DFT results

Ti(cyclo[CCHCHCHCH])Cl3* → TiCl3* + cyclo[CCHCHCHCH]* on Al-terminated Al3Ti(110) by harmonic transition-state theory on r2SCAN+rVV10//rev-vdW-DF2 (remark: the same calculation in rev-vdW-DF2 missed its lab check on barriers; may include the slab's own magnetism) -> log10 of the backward rate constant in s⁻¹ (300 °C, per site at unit coverages) 10.9